DFT results

Crystal, Symmetry, Theory, Shear modulus G [GPa], Tensile modulus [GPa]
CaZn2As2, P-3m1, r²SCAN, 41, 102
Sc2GeTe, R-3m, r²SCAN, 45, 113
Ho3CrO6, R-3, r2SCAN+U, 70, 184
Ag2Zn2Mo3O12, P1, r2SCAN+U, 21, 57
La2PdGa3, Cm, r²SCAN, 32, 83
BaInBi, Pnma, r2SCAN+rVV10, 12, 32
Ti4CuGa5, P4/m, r²SCAN, 71, 180
Ta4Nb3Co6, R-3m, r²SCAN, 93, 240
Sr3Cu2Ga3, C2/m, r²SCAN, 22, 56
Zr5Sn5O14, P1, r2SCAN+U+rVV10, 42, 109
K4Ni3O6, P1, r2SCAN+U, 18, 48
CuGeAsSe, Pmn21, r²SCAN, 34, 87